Calculated properties

According to PBEsol, the (10-10) facet of YRhIn [#189] (19.2 Å thick film) has a calculated energy band gap of 0.0 eV. According to HSE06, Mn4Ir2Rh4Pt2Al3Ga [Fmm2] has a calculated energy band gap of 0.0 eV. At the HSE06 level, the (010) facet of AcCN2F [#11] (6.2 Å thick film) shows a calculated energy band gap of 4.5 eV. At the r2SCAN level, Ti2Ag [#10] shows a calculated energy band gap of 0.0 eV. According to HSE12s, Ba6CaMg [I4/mmm] has a calculated energy band gap of 0.0 eV. According to vdW-DF2, the (010) facet of Ti6TaIn5 [#65] (13.1 Å thick film) has a calculated energy band gap of 0.0 eV. At the HSE06 level, AgAuInAlTe4 [#5] shows a calculated energy band gap of 0.7 eV. According to HSE12, InRhF6 [C2/m] has a calculated energy band gap of 4.7 eV. At the PBEsol level, the (010) facet of Cd4ZnSe2Te3 [#44] (8.8 Å thick film) shows a calculated energy band gap of 1.3 eV. According to PBEsol, a (101) slab of TaCu (t_film ≈ 10 Å, surface ∥ parent {221}_cubic) has a calculated energy band gap of 0.0 eV. According to GAM, Pb3S2Se [#15] has a calculated energy band gap of 0.7 eV. At the HSE06 level, the (11-20) facet of InZnVF6 [#149] (5.3 Å thick film) shows a calculated energy band gap of 4.2 eV. According to HSE06, the (001) surface of Rh5NiIn6 [P2/m] (6.8 Å film) has a calculated energy band gap of 0.0 eV. According to rev-vdW-DF2, TaMoS3Se [#8] has a calculated energy band gap of 0.0 eV. According to HSE12s, the (110) surface of Ba2AuCu [Fm-3m] (11.0 Å film) has a calculated energy band gap of 0.0 eV. According to HSE06, the (100) facet of MnCoSn4 [#97] (9.6 Å thick film) has a calculated energy band gap of 0.0 eV.